K2ZrBr2Cl4 (C2/m) was studied in r2SCAN+SOC, where its bandgap (r2SCAN, SOC included) equals 3.57 eV.
VPtGa (P21/m) was studied in r2SCAN, where its elastic tensor component C11 equals 196 GPa, its elastic tensor component C12 equals 174 GPa, its elastic tensor component C13 equals 105 GPa, its elastic tensor component C22 equals 196 GPa, its elastic tensor component C23 equals 130 GPa and its elastic tensor component C33 equals 297 GPa.